amorphous HfO2 with 6.7 OH per nm², reaction O-H* + Hf(MeCp)2Me2 → O-Hf(MeCp)Me2* + MeCpH (Hf(MeCp)2Me2 = dimethylbis(methylcyclopentadienyl)hafnium) at a full inhibitor layer of acetic acid (bound by AcOH + OH* → C2H3O2* + H2O; 6.7 per nm²), less one molecule per cell,, 1.19 nm² cell by HSE06-D3(BJ)//r2SCAN+rVV10 (remark: not checked against measurements; a surface atom is drawn up, over an unknown barrier; one patch of a glass that a learned potential made) => E(adsorbed products) − E(separated reactants) 0.09 eV, energy of the separated products relative to the separated reactants 0.30 eV